compound & functional & remark & energy of the segregated solute minus that at its most stable site in bulk Ru [eV] \\
\hline
fluorine diffusion along the (11-21)[1-100] symmetric tilt grain boundary in hexagonal close-packed ruthenium & r2SCAN & this method missed its lab check & -1.14 \\